{"compound": "YZnAsO", "space_group": "P4/nmm", "system": "magnesium substituting for yttrium (Mg_{Y})", "method": "r2SCAN with HSE06 band edges", "acceptor ionization energy (0/1-) [eV]": 0.01, "transition level ε(0/1-) measured down from the CBM [eV]": 1.79}
{"compound": "SnGeS₃", "space_group": "P2₁/c", "system": "antisite sulfur on the germanium sublattice (S_{Ge}), growth conditions most conducive to defect formation", "method": "r2SCAN+rVV10 with HSE06 band edges", "E_f(q = +2, EF = E_VBM) [eV]": 1.92, "E_f(q = +1, EF = E_VBM) [eV]": 2.63, "E_f(q = 0, EF = E_VBM) [eV]": 3.07, "E_f(q = -1, EF = E_VBM) [eV]": 3.74, "E_f(q = -2, EF = E_VBM) [eV]": 4.58}
{"compound": "MgHgSi₂P₄", "space_group": "I4̄", "system": "phosphorus vacancy (V_{P})", "method": "r2SCAN with HSE06 band edges", "remark": "further charges may be stable", "unpaired-electron count n_unp at a net charge of +3": 0.00, "unpaired-electron count n_unp at a net charge of +1": 0.00, "unpaired-electron count n_unp at a net charge of 0": 1, "unpaired-electron count n_unp at a net charge of -1": 0.00}
{"compound": "C40 NbSi2", "space_group": "P6222", "system": "(10-10) surface, ending in half a plane of Nb over 2 Si", "method": "r²SCAN", "work function φ [eV]": 3.95, "measured": "NbSi2 (P6222): work function = 4.19 eV (298 K)"}